First-principles data

When N at the Σ9 (114)[1-10] symmetric tilt grain boundary in fcc Rh (most stable interstitial site, one solute atom per 1.23 nm²) is calculated with r2SCAN (remark: this method missed its lab check), the solute binding energy relative to an interstitial site in bulk Rh, negative if bound is -1.25 eV.

We ran RPBE on oxygen at the coincidence-lattice interface of rhodium (111) with the nitrogen-terminated (0001) face of WC-type TaN (one solute per 1.00 nm² of interface, lattice-matched at 16:13 surface cells with a 13.9° twist, mismatch strain of 1.5% and 1.5% taken up by TaN) (remark: not checked against measurements; an idealized interface, with no sites tried inside the TaN) and found that its solute trapping energy at the most stable trap site relative to an interstitial site in bulk Rh, negative if trapped is -1.41 eV.

When N at the coincidence interface of Rh(111) with Ti-terminated TiN(111) (most stable interstitial site, one solute atom per 1.00 nm², matched at 16:13 surface cells, rotated by 13.9°, TiN strained by -0.4% and -0.4%) is calculated with r2SCAN (remark: not checked against measurements; an idealized interface, with no sites tried inside the TiN), the solute binding energy relative to an interstitial site in bulk Rh, negative if bound is -2.04 eV.

We ran rev-vdW-DF2 on O at the coincidence interface of Rh(111) with two sheets of graphene (one solute atom per 0.81 nm², matched at 13:16 surface cells, rotated by 13.9°, graphene strained by -1.6% and -1.6%) (remark: not checked against measurements; an idealized interface, with no sites tried inside the graphene) and found that its solute trapping energy at the most stable trap site relative to an interstitial site in bulk Rh, negative if trapped is -2.97 eV.